According to r2SCAN+rVV10, Rb2Eu2BiSb (space group P4mm) has an enthalpy of formation of -0.9 eV atom⁻¹.